Calculated properties

cubic K₂SiF₆, -1.5% uniaxial strain along [111] by DFT-LDA -> E_strained − E_unstrained 0.594 meV per atom, applied uniaxial stress (σ > 0 for tension) -0.577 GPa
Ca1 Ga1 N1 in P4/nmm, tetragonal, +1.6% biaxial strain in the (001) plane, other dimensions held by DFT (PBEsol) -> density of electronic states g(E) within roughly 0.2 eV on either side of the Fermi level 0.147 states/eV per atom, E_strained − E_unstrained 4.270 meV per atom, mean in-plane normal stress in the tension-positive convention 2.774 GPa
Br6 Cs2 Cu1 Y1 in Fm3̄m, cubic by r²SCAN+SOC (remark: without LO-TO splitting) -> highest phonon wavenumber at q = 0 (without LO–TO splitting) 188 cm⁻¹
Hf1 Mo1 Si4 Ti2 in Pmm2, orthorhombic by PET-OMAD-S (machine-learned potential) (remark: doubtful: it relaxed to a cell whose proportions differ from the given one's by over 8%) -> bulk modulus 146 GPa
Ge2 O6 Sn1 in C222, orthorhombic, at 4 GPa by HSE06 hybrid DFT -> computed minimum vertical band gap 4.661 eV
anticotunnite Li₂S by DFT (PBEsol) -> average electron effective mass 0.85 m_0
SnPtCo2O4 in C2/m, +1.6% biaxial strain in the (001) plane, other dimensions held by DFT (PBE) -> density of electronic states g(E) within roughly 0.2 eV on either side of the Fermi level 0.249 states/eV per atom
ordered W₀.₇₅Mo₀.₂₅S₂ in Imm2, orthorhombic, -4.5% uniaxial strain along [100] by DFT-LDA -> E_strained − E_unstrained 30.19 meV per atom, applied uniaxial stress (σ > 0 for tension) -13.31 GPa
Hf1 O8 V3 in C2/m, monoclinic by PET-OMat-S (machine-learned potential) -> frequency of the lowest Γ-point optical mode (negative values denote imaginary frequencies) 23.00 cm⁻¹
S in P3₁21, trigonal by PET-MAD-S 1.6+D3(BJ) (machine-learned potential) -> bulk modulus 14 GPa; vs expt.: S (Fddd): bulk modulus = 7.8 GPa (298 K)
B1 Ba1 F2 In1 O3 in P6̄2c, hexagonal by DFT (PBEsol) -> volume 13.1 Å³ per atom
Bi1 Ge2 K1 O6 in I4̄2m, tetragonal by MACE-MPA-0 (machine-learned potential) -> E_f -1.56 eV atom⁻¹
4H-SiC, at 5 GPa by HSE06@PBE -> computed electronic band gap 3.18 eV; vs expt.: SiC (4H, P63mc) at ambient pressure: band gap = 3.25 eV (300 K)
Al5 Co1 in R3̄c, rhombohedral by DFT (PBEsol) (remark: without LO-TO splitting) -> highest phonon wavenumber at q = 0 (without LO–TO splitting) 405 cm⁻¹
C3 N4 Zr7 in C2/m, monoclinic by DFT (PBE) -> lattice constant a 14.34 Å, lattice parameter b 3.286 Å, unit-cell parameter c 8.044 Å, density ρ 6.908 g/cm³, mean NN distance 2.309 Å, conventional unit-cell parameter β 112.1 degrees
Al3P2As in Imm2 by HSE06@PBE -> computed electronic band gap 2.16 eV
Mo3 N4 Ta3 in P4mm, tetragonal, +6.75% shear strain between [110] and [001] by DFT (PBE) -> computed electronic band gap 0.00 eV
Cu2Ag5In3 in Pm, +1.5% biaxial strain in the (001) plane by DFT-LDA -> computed electronic band gap 0.00 eV
ordered AlP₀.₄As₀.₆ in I4̄m2, tetragonal, -2% uniaxial strain along [100] by DFT (PBEsol) -> E_strained − E_unstrained 3.224 meV per atom, applied uniaxial stress (σ > 0 for tension) -2.337 GPa
C1 Ge1 Ni1 in F4̄3m, cubic by BLYP -> density of electronic states g(E) within roughly 0.2 eV on either side of the Fermi level 0.463 states/eV per atom, avg. Fermi velocity vF 5.693 10⁵ m/s
GaBNSb in Pmn21 by PET-MAD-S 1.6 (machine-learned potential) -> E_f 0.03 eV atom⁻¹
LiOH in P4/nmm, +2% biaxial strain in the (001) plane by rev-vdW-DF2 -> average electron effective mass 0.66 m_0
Al3 As4 In2 P1 in Cm, monoclinic by HSE06@PBE -> computed electronic band gap 1.75 eV
Pd1 Ru1 Si2 in P2₁/m, monoclinic by DFT (PBE) -> computed electronic band gap 0.00 eV
Hf1 N4 Nb2 Zr1 in P2/m, monoclinic, -1.6% biaxial strain in the (001) plane by DFT (PBEsol) -> longest Hf–neighbour distance in the first coordination sphere 2.198 Å, strain perpendicular to the (001) plane 1.626 %
chalcopyrite MgSiAs₂ by DFT (PBEsol) -> average electron effective mass 0.35 m_0
Si3GeSSe7, sheet by DFT (PBE) -> density of electronic states g(E) within roughly 0.2 eV on either side of the Fermi level 0.130 states/eV per atom
BiCu2PS2 in I4/mmm by DFT (PBEsol) -> E_f 0.02 eV atom⁻¹
In2GaSb2As in Imm2 by DFT (PBEsol) -> bulk modulus 49 GPa
Al1 Ba2 Se6 Ta1 in P4/mmm, tetragonal by SevenNet-0 (machine-learned potential) -> volume 27.4 Å³ per atom
cubic InN, -2% uniaxial strain along [111] by GFN1-xTB (tight binding) -> E_strained − E_unstrained 2.014 meV per atom, applied uniaxial stress (σ > 0 for tension) -1.864 GPa
ordered AlAs₀.₅Sb₀.₅ in R3m, rhombohedral, +2.4% biaxial strain in the (10-10) plane by SevenNet-0 (machine-learned potential) (remark: without LO-TO splitting) -> highest phonon wavenumber at q = 0 (without LO–TO splitting) 295 cm⁻¹